Relaxed structures from a DFT study of the gas-phase protolysis Rh(C2H4)2Cp + CH3SH → Rh(C2H4)2(CH3S) + CpH

They can include metastable forms and fragments. Learned potentials proposed many of the starting structures.

A free molecule (5 C, 11 H, 1 Rh and 1 S atoms, singlet), relaxed in ωB97X-D3(BJ):
18
pbc="F F F"
Rh -0.141 0.184 -0.216
C 1.697 -0.323 -1.111
H 1.879 0.343 -1.96
H 2.496 -0.344 -0.363
C 0.794 -1.392 -1.223
H 0.905 -2.271 -0.58
H 0.26 -1.569 -2.163
C 0.586 -0.425 1.7
H 0.551 0.442 2.369
H 1.569 -0.903 1.622
C -0.574 -1.145 1.401
H -0.529 -2.194 1.096
H -1.537 -0.834 1.825
C -1.661 2.143 -0.42
H -1.416 3.146 -0.047
H -2.743 2.041 -0.579
H -1.455 1.458 0.484
S -0.68 1.643 -1.835

The products' complex (10 C, 17 H, 1 Rh and 1 S atoms, singlet), relaxed in ωB97X-D3(BJ):
29
pbc="F F F"
Rh 0.26 0.325 -0.007
C 1.188 2.325 0.366
H 0.619 3.058 -0.213
H 2.256 2.278 0.145
C 0.659 1.839 1.549
H 1.292 1.362 2.301
H -0.309 2.194 1.91
C 2.345 -0.456 0.265
H 2.7 -0.844 -0.692
H 2.957 0.336 0.705
C 1.477 -1.187 1.056
H 1.368 -0.986 2.123
H 1.11 -2.159 0.72
C -0.043 1.106 -1.99
H 0.524 1.95 -2.38
C -1.271 1.136 -1.238
H -1.805 2.06 -1.004
C -1.96 -0.211 -1.415
H -2.516 -0.306 -2.369
C -0.664 -1.016 -1.388
H -0.621 -2.104 -1.296
C 0.338 -0.262 -2.081
H 1.254 -0.641 -2.533
C -1.721 -1.995 1.586
H -2.181 -2.271 0.624
H -0.826 -2.617 1.74
H -2.44 -2.243 2.382
S -1.363 -0.231 1.708
H -2.627 -0.44 -0.576
